DFT results

transition-state theory on PBEsol run on a single Ni adatom at an A step (with a square microfacet) of Pd(111) (remark: the same calculation in r2SCAN+rVV10 missed its lab check on barriers; the prefactor is assumed, and may be tenfold off) finished: per-path rate constant for interlayer exchange down the step at 25 °C = 1.2e+07 s⁻¹, per-path rate constant for interlayer exchange down the step at 100 °C = 1.4e+08 s⁻¹, per-path rate constant for interlayer exchange down the step at 250 °C = 2.4e+09 s⁻¹, per-path rate constant for interlayer exchange down the step at 400 °C = 1.2e+10 s⁻¹